* TaTi3Si2Ge2 (Pmm2), Nb_Ta center, 1 in 4: hybrid DFT (HSE06) (remark: doubtful: it includes the strain energy of another functional's geometry) substitutional energy -0.3 eV
* InSn (I4_1/amd): rVV10 (remark: doubtful) electronic density of states near the Fermi level (within about 0.2 eV) 0.485 states/eV per atom
* LiBa2AlS4 (P2_1/m): optB88-vdW directionally averaged hole effective mass (harmonic mean) 0.836 m0
* Ag2TeI4 (I4/m), S_Te center, 1 in 4: hybrid DFT (HSE06) cell parameter a 8.196 Å, length of lattice vector c 7.895 Å, average distance from the impurity site to the 4 nearest atoms 2.704 Å, change in cell volume per atom -1.943 %
* Ti6C5 (C2/m): DFT (PBEsol) calculated bandgap 0.0 eV
* Y4Rh2Au (R-3m), (10-11) facet, 12.4 Å film: r²SCAN+SOC (remark: doubtful: it includes the strain energy of another functional's geometry) surface formation energy 1.2 J/m²
* Ag2InSnTe4 (I-42m), Ti_Sn center, 1 in 4: mBEEF (remark: doubtful: it includes the strain energy of another functional's geometry) substitutional energy -1.2 eV
* Ag2Te3 (Immm): HISS electronic density of states near the Fermi level (within about 0.2 eV) 0.197 states/eV per atom
* GeSiCSn (Pmm2): HSE12s calculated bandgap 0.0 eV
* beta-BeO, Si_Be center, 1 in 16: DFT (r2SCAN) strong-absorption edge at α = 10 × 10⁴ cm⁻¹ 4.032 eV, reflectance R at λ = 589 nm 7.935 %, refractive index at 589 nm 1.784, extinction coefficient k at 589 nm 0.000, refractive index at 193 nm 1.831, extinction coefficient k at 193 nm 0.047
* TlF3 (Pnma), (0 1 0) facet, 10.6 Å film: vdW-DF-cx calculated bandgap 1.7 eV
* Hf4ZnSnN2 (P-6m2), S_N center, 1 in 8: OFR2 electronic density of states near the Fermi level (within about 0.4 eV) 0.378 states/eV per atom